DFT results

Within transition-state theory on optB88-vdW//r²SCAN+rVV10 (no better than guessing on published processes), the initial uptake of bis(ethylcyclopentadienyl)ruthenium after the inhibitor 3-hexyne (100 Pa; a layer with a one-molecule gap in each cell wherever it stays) on uncovered W(110) compared with a SiOCH surrogate, methylated amorphous SiO2 carrying 2.8 Si-bound CH3 and 1.4 OH per nm² (precursor at 10 Pa) (remark: r2SCAN+rVV10 missed its lab check on sticking probabilities; first steps on ideal surfaces, not a film's selectivity; one patch of a glass that a learned potential made; the slab may have a lower form; this approach missed its lab check on selectivity; uptake on SiOCH may be too high; uptake on W(110) may be too low) is found to have a log10[uptake rate on W(110) / uptake rate on SiOCH] at 250 °C of 10.3 and a log10[uptake rate on W(110) / uptake rate on SiOCH] at 350 °C of 7.8.